Compound & Space group & Case & Theory & Remark & log10 of the vacancy-to-host-atom ratio at which half of the chlorine is trapped at 100 °C & log10 of the vacancy-to-host-atom ratio at which half of the chlorine is trapped at 400 °C & log10 of the vacancy-to-host-atom ratio at which half of the chlorine is trapped at 800 °C \\
\hline
Ti2AlC & No. 194 & one Cl atom captured by the Ti monovacancy & r2SCAN+rVV10 on rescaled r2SCAN geometries & not checked against measurements; the lone vacancy reconstructs, with one Al atom moved from its own site to a site of Ti & -51.3 & -28.9 & -18.5 \\
V2AlC & No. 194 & Cl at a vacancy trap on the V sublattice & r2SCAN+rVV10 on rescaled r2SCAN geometries & not checked against measurements & -50.2 & -28.4 & -18.3 \\
CoSi & No. 198 & one Cl atom captured by the Co monovacancy & r2SCAN+rVV10 on rescaled r2SCAN geometries & not checked against measurements; the small cell strains the interstitial, raising its energy & -51.8 & -29.1 & -18.6 \\
MoP & P-6m2 & Cl trapped at a vacancy of Mo & r2SCAN+rVV10 on rescaled r2SCAN geometries & not checked against measurements & -50.9 & -28.7 & -18.4 \\